Simulation summary

Crystal	Case	Functional	Remark	Lower bound on log10(r_uptake on Mo(110) / r_uptake on SiO2) at 150 °C	Lower bound on log10(r_uptake on Mo(110) / r_uptake on SiO2) at 250 °C	Lower bound on log10(r_uptake on Mo(110) / r_uptake on SiO2) at 350 °C	Upper bound on log10 of the uptake-rate ratio, Mo(110) to SiO2, at 150 °C	Upper bound on log10 of the uptake-rate ratio, Mo(110) to SiO2, at 250 °C	Upper bound on log10 of the uptake-rate ratio, Mo(110) to SiO2, at 350 °C
bare Mo(110) versus amorphous SiO2 with 4.1 OH per nm²	initial uptake of bis(ethylbenzene)molybdenum after the inhibitor 3-hexyne (100 Pa; a full layer wherever it stays), precursor at 10 Pa	transition-state theory on r²SCAN+rVV10 (no better than guessing on published processes)	this method missed its lab check on sticking probabilities; first steps on ideal surfaces, not a film's selectivity; one patch of a glass that a learned potential made; the limits are for a further step that takes 1 s or no time; the slab has a lower form; this approach missed its lab check on selectivity; uptake on Mo(110) is rough; uptake on SiO2 is rough	-12.8	-10.5	-8.8	-11.3	-6.6	-3.4